Simulation summary

r²SCAN predicts that TiV3Pt8 (Amm2) has a shear modulus G of 76 GPa and an E-modulus of 206 GPa.
r²SCAN+U predicts that Al4 Be1 Ni1 O8 (R-3m) has a shear modulus G of 132 GPa and an E-modulus of 329 GPa.
r²SCAN+rVV10 predicts that Co5 Nb4 Sb5 (I-4) has a shear modulus G of 85 GPa and an E-modulus of 216 GPa.
r²SCAN+U+rVV10 gives Cu1 Ga3 O5 (C2/m) a shear modulus G of 69 GPa and an E-modulus of 183 GPa.
r²SCAN+rVV10 predicts that Zn3BeSe4 (I-42m) has a shear modulus G of 35 GPa and an E-modulus of 90 GPa.
r²SCAN gives Al4 F15 Ir1 (R-3c) a shear modulus G of 58 GPa and an E-modulus of 126 GPa.
r²SCAN predicts that FeB2 (R-3m) has a shear modulus G of 203 GPa and an E-modulus of 469 GPa.
r²SCAN+rVV10 predicts that BaCu2SnSe4 (BCTSe) (Ama2) has a shear modulus G of 23 GPa and an E-modulus of 58 GPa.
r²SCAN gives Ti5TaAlSnO (Pmn21) a shear modulus G of 61 GPa and an E-modulus of 162 GPa.
r²SCAN gives La1 Na1 O7 Ta2 (Cmc21) a shear modulus G of 85 GPa and an E-modulus of 212 GPa.
r²SCAN+rVV10 gives Rb2 Sb3 (Fmmm) a shear modulus G of 6 GPa and an E-modulus of 16 GPa.
r²SCAN+rVV10 predicts that 3R beta-diindium triselenide has a shear modulus G of 21 GPa and an E-modulus of 53 GPa.
r²SCAN predicts that Ca10 O26 P6 (P-3) has a shear modulus G of 50 GPa and an E-modulus of 127 GPa.
GGA-PBEsol gives Hf2 O12 Rb4 Sb1 Sc1 Sn1 (P3m1) a shear modulus G of 65 GPa and an E-modulus of 168 GPa.
r²SCAN+rVV10 predicts that F35 N2 O1 P7 (P3m1) has a shear modulus G of 6 GPa and an E-modulus of 15 GPa.
r²SCAN+rVV10 predicts that ordered Cd0.125Zn0.875P2 (Pc) has a shear modulus G of 44 GPa and an E-modulus of 112 GPa.
r²SCAN+rVV10 gives Bi1 K1 Pb2 Se4 (C2/m) a shear modulus G of 22 GPa and an E-modulus of 55 GPa.
r²SCAN predicts that Li2TeF6 (P-31m) has a shear modulus G of 35 GPa and an E-modulus of 88 GPa.
r²SCAN gives DyOCl (dysprosium oxychloride) (P4/nmm) a shear modulus G of 40 GPa and an E-modulus of 103 GPa.
r²SCAN gives Pd1 Sn1 Th1 (F-43m) a shear modulus G of 45 GPa and an E-modulus of 117 GPa.
r²SCAN predicts that Al6 Mg4 O12 Te1 (I-43m) has a shear modulus G of 42 GPa and an E-modulus of 110 GPa.
r²SCAN predicts that AlTi3SiN6 (P21/m) has a shear modulus G of 128 GPa and an E-modulus of 316 GPa.
r²SCAN predicts that As1 In1 Ni3 (Pbcm) has a shear modulus G of 40 GPa and an E-modulus of 110 GPa.
r²SCAN gives ordered Mg2Ta0.75Nb0.25N3 (P1) a shear modulus G of 142 GPa and an E-modulus of 337 GPa.
r²SCAN predicts that Ba7 F12 I2 (P-6) has a shear modulus G of 23 GPa and an E-modulus of 59 GPa.
r²SCAN gives HfFeP (Pnma) a shear modulus G of 109 GPa and an E-modulus of 269 GPa.
r²SCAN gives NaCoP (P4/nmm) a shear modulus G of 40 GPa and an E-modulus of 99 GPa.
r²SCAN gives B2 Er3 Ni13 (P6/mmm) a shear modulus G of 86 GPa and an E-modulus of 222 GPa.
r²SCAN predicts that RbGd2H2S2 (R-3m) has a shear modulus G of 33 GPa and an E-modulus of 81 GPa.
r²SCAN predicts that ordered Ba1.5Ca0.5Be2CN4 (P4/nbm) has a shear modulus G of 47 GPa and an E-modulus of 120 GPa.
GGA-PBEsol gives Ge1 Pa1 Sn1 (Cmcm) a shear modulus G of 38 GPa and an E-modulus of 101 GPa.
r²SCAN predicts that Ag1 Rh2 Sn1 (Fm-3m) has a shear modulus G of 61 GPa and an E-modulus of 165 GPa.